When a sheet of InSb3S6 [Cmc21] (1 layer) is calculated with rVV10, the conduction-band effective mass is 0.34 m₀.

When InAl₃GaBP₆ [Cm, monoclinic] is calculated with DFT (PBEsol), the conduction-band effective mass is 0.31 m₀.

When MnNiS₂O₈ [P-3m1, trigonal] is calculated with hybrid DFT (HSE06) (remark: doubtful), the conduction-band effective mass is 4.94 m₀.

When W₂SnS₅Te [Cm, monoclinic] is calculated with MS-PBEl, the conduction-band effective mass is 1.39 m₀.

We ran MS1 on a freestanding sheet of CaPb₂Br₆ [C2/m, monoclinic] (2 layers) and found that its conduction-band effective mass is 0.58 m₀.

When InGa₃Se₃S [Pm, monoclinic] is calculated with r2SCAN+D4+SOC, the conduction-band effective mass is 0.17 m₀.

When MgZn3Bi2Sb2N8 [P1] is calculated with DFT (PBEsol), the conduction-band effective mass is 0.70 m₀.

We ran DFT (r2SCAN) on Ca₃MgNb₂N₆ [P1, triclinic] and found that its conduction-band effective mass is 0.96 m₀.

We ran MS1 on Ge8S3Se3Te2 [Cm] and found that its conduction-band effective mass is 0.25 m₀.

We ran r2SCAN+D3(BJ) on a freestanding sheet of diindium pentatelluride(II) (1 layer) (remark: doubtful: the cells may differ in a second way, such as a distortion that only some of them made, so their differences needn't come from the stated change) and found that its conduction-band effective mass is 0.39 m₀.

When KSrBr₃ [Cmcm, orthorhombic] is calculated with MS-B86bl, the conduction-band effective mass is 0.39 m₀.

We ran r2SCAN+D3(BJ) on CsNaPtAs2 [Cmcm] and found that its conduction-band effective mass is 1.20 m₀.